First-principles data

Compound	Symmetry	Case	Theory	Distance from Mo to its nearest atom (in the bulk, charge 0) [Å]	Löwdin charge of Mo (in the bulk, charge 0) [e]	Relaxation volume (in the bulk, charge 0) [Å³]
silicon	Fd3̄m	Mo interstitial at the 90° Shockley partial dislocation, Burgers vector 1/6⟨112⟩, line along ⟨110⟩, glide plane (111), core structure: glide set, with the single-period reconstruction, one defect per 15.4 Å of line	r²SCAN	2.44	0.10	3.0